1. MgTl$_2$SnTe$_4$ [I$\bar{4}$2m], $\mathrm{Sb_{Sn}}$ defect, 1 in 4: SOGGA calculated electronic gap between occupied and empty levels 0.000 eV
2. CdZn3S4 [Pmn21], (100) surface, 9.6 Å film: MS0 (remark: doubtful: it includes the strain energy of another functional's geometry) surface formation energy 0.41 J/m^2
3. MgLaCu [P-62m], (10-10) surface, 13.2 Å film: LDA E$_{vac}$ − E$_F$ 3.07 eV
4. Ru$_2$Al$_3$ [I4/mmm], $\mathrm{Li_{Al}}$ defect (next to 6 Al and 8 Ru), 1 in 15: PBEsol+DMFT maximum long-time d-shell magnetic moment in the paramagnetic phase 0.068 Bohr magnetons, maximum equal-time d-shell moment 1.371 Bohr magnetons
5. Pd$_{12}$CuSb$_3$ [P4/mmm], neutral $\mathrm{Cu_{Sb}}$ defect (site 1 of 2), 32-atom cell: BEEF-vdW N(E) within ~0.4 eV of E$_F$ 0.749 states/eV per atom
6. Nb4B7C [P-6m2]: GGA-PBEsol calculated band gap 0.00 eV
7. BaSrNiH$_4$ [Cmcm]: HSE06 calculated band gap 0.99 eV
8. Hf$_2$ZrV$_2$Se$_{10}$ [C2/m], free-standing 2D crystal, 1 layer: BEEF-vdW (remark: doubtful: it includes the strain energy of another functional's geometry) formation energy -0.96 eV atom⁻¹